First-principles data

MgGe(BO3)2 in No. 148, compare: mixture by LDA against the same mixture relaxed again → LDA energy relative to the mixture of competing phases -3 meV per atom
Cs2Sc5Th3As4Te6 in R-3m, compare: mixture by LDA against the same mixture relaxed again → LDA energy relative to the mixture of competing phases 35 meV per atom
LaCeO2 in No. 187, compare: mixture by LDA against the same mixture relaxed again → LDA energy relative to the mixture of competing phases 179 meV per atom
Lu2Hf2N in P-3m1, compare: mixture by LDA against the same mixture relaxed again → LDA energy relative to the mixture of competing phases 91 meV per atom
Ti2BO in No. 63, compare: mixture by LDA against the same mixture relaxed again → LDA energy relative to the mixture of competing phases 44 meV per atom
SrB12O19 in No. 31, compare: mixture by LDA against the same mixture relaxed again → LDA energy relative to the mixture of competing phases -30 meV per atom
RbKBa5Nb8O26 in No. 123, compare: mixture by LDA against the same mixture relaxed again → LDA energy relative to the mixture of competing phases 47 meV per atom
Sm3Y2Pt2Bi in No. 121, compare: mixture by LDA against the same mixture relaxed again → LDA energy relative to the mixture of competing phases 22 meV per atom
Si17O6N14 in P21, compare: mixture by LDA against the same mixture relaxed again → LDA energy relative to the mixture of competing phases 30 meV per atom
SrCa3Y2Hf8Cu3Te6 in No. 139, compare: mixture by LDA against the same mixture relaxed again → LDA energy relative to the mixture of competing phases 31 meV per atom
Y5Cu4Sb3 in P-3m1, compare: mixture by LDA against the same mixture relaxed again → LDA energy relative to the mixture of competing phases 57 meV per atom
Ti4Fe5Sb4 in No. 215, compare: mixture by LDA against the same mixture relaxed again → LDA energy relative to the mixture of competing phases -99 meV per atom
MoRe2B in No. 63, compare: mixture by LDA against the same mixture → LDA energy relative to the mixture of competing phases -15 meV per atom
Sr7PtSn8O24 in P4mm, compare: mixture by LDA against the same mixture relaxed again → LDA energy relative to the mixture of competing phases 64 meV per atom